1. AgHf₂Sb₃ [P-4m2], Nb-on-Hf substitution (NbHf), 1/8 substitution: PBEsol electronic density of states near the Fermi level (within about 0.4 eV) 0.498 states/eV per atom
2. MnP-type NiGe, (010) facet, 3.5 Å thin film: LDA electronic density of states near the Fermi level (within about 0.4 eV) 0.688 states/eV per atom